Simulation summary

Ca3Ag8 [C2/m]
functional: r²SCAN
average volume per atom: 22.1 Å3/atom